Simulation summary

r2SCAN meta-GGA run on V2PtNi3 (P4/mmm) finished: c33 = 320.6 GPa, c44 = 117.9 GPa, Hill-averaged Poisson ratio = 0.344, v_L (polycrystal) = 5.635 km/s, transverse elastic wave velocity in the polycrystal = 2.750 km/s, Θ_D (elastic) = 400.2 K
r2SCAN meta-GGA run on In3Ga3P2As4 (P3m1) finished: c33 = 149.1 GPa, c44 = 30.82 GPa, Hill-averaged Poisson ratio = 0.263, calculated Vickers hardness (empirical relation) = 5.695 GPa, v_L (polycrystal) = 4.785 km/s, transverse elastic wave velocity in the polycrystal = 2.712 km/s
rVV10 run on TaTe2 (R-3m) finished: c33 = 47.17 GPa, c44 = 11.77 GPa, Hill-averaged Poisson ratio = 0.254
DFT (PBEsol) run on NaInGa4Se8 (P-42m) finished: c33 = 30.15 GPa, c44 = 1.76 GPa, Hill-averaged Poisson ratio = 0.369, hole conductivity effective mass (directional harmonic mean) = 1.000 m0
DFT (PBEsol) run on Rh4PtSi2 (R-3m) finished: c33 = 235.9 GPa, c44 = 95.48 GPa, Hill-averaged Poisson ratio = 0.411, v_L (polycrystal) = 5.032 km/s, transverse elastic wave velocity in the polycrystal = 1.957 km/s, Θ_D (elastic) = 273.5 K
r²SCAN+D3(BJ) run on Sb2Se3 (P-3m1) finished: c33 = 40.64 GPa, c44 = 9.84 GPa, Hill-averaged Poisson ratio = 0.286
r2SCAN meta-GGA run on Pt2AuAl (P4/mmm) finished: c33 = 239.7 GPa, c44 = 51.45 GPa, Hill-averaged Poisson ratio = 0.379, v_L (polycrystal) = 4.021 km/s, transverse elastic wave velocity in the polycrystal = 1.776 km/s, Θ_D (elastic) = 240.2 K
r2SCAN meta-GGA run on RbNbO3 (R3m), on the lattice of KNbO3 finished: c33 = 273.7 GPa, c44 = 41.32 GPa, Hill-averaged Poisson ratio = 0.337, v_L (polycrystal) = 6.164 km/s, transverse elastic wave velocity in the polycrystal = 3.058 km/s, Θ_D (elastic) = 434.5 K
HSE06 hybrid DFT run on CdSc2O4 (P-42m) finished: c33 = 95.51 GPa, c44 = 33.37 GPa, Hill-averaged Poisson ratio = 0.359
DFT (PBEsol) run on MgTiCl6 (R-3) finished: c33 = 64.60 GPa, c44 = 25.09 GPa, Hill-averaged Poisson ratio = 0.181, v_L (polycrystal) = 4.455 km/s, transverse elastic wave velocity in the polycrystal = 2.781 km/s, Θ_D (elastic) = 325.2 K
r2SCAN meta-GGA run on Mn3CdO4 (R-3m) finished: c33 = 234.7 GPa, c44 = 52.47 GPa, highest spin moment of any atom = 4.242 μB, Hill-averaged Poisson ratio = 0.339, v_L (polycrystal) = 6.195 km/s, transverse elastic wave velocity in the polycrystal = 3.055 km/s
DFT (PBEsol) run on Pt6InAl (P4/mmm) finished: c33 = 320.8 GPa, c44 = 103.2 GPa, Hill-averaged Poisson ratio = 0.345, v_L (polycrystal) = 4.419 km/s, transverse elastic wave velocity in the polycrystal = 2.150 km/s, Θ_D (elastic) = 290.1 K
vdW-DF run on CaH2S2 (P-3m1) finished: c33 = 22.15 GPa, c44 = 10.15 GPa, Hill-averaged Poisson ratio = 0.285
r2SCAN meta-GGA run on KHF2 (P6_3/mmc) (remark: doubtful: two programs disagree under PBEsol) finished: c33 = 48.06 GPa, Hill-averaged Poisson ratio = 0.425, transverse elastic wave velocity in the polycrystal = 1.426 km/s, Θ_D (elastic) = 187.6 K
DFT (PBEsol) run on Ni4Ru5Cu (P4/mmm) finished: c33 = 344.3 GPa, c44 = 182.1 GPa, Hill-averaged Poisson ratio = 0.311, v_L (polycrystal) = 6.270 km/s, transverse elastic wave velocity in the polycrystal = 3.285 km/s, Θ_D (elastic) = 477.2 K
r2SCAN meta-GGA run on Al3NiPt (P3m1) finished: c33 = 317.1 GPa, c44 = 93.24 GPa, Hill-averaged Poisson ratio = 0.260, v_L (polycrystal) = 6.014 km/s, transverse elastic wave velocity in the polycrystal = 3.426 km/s, Θ_D (elastic) = 461.9 K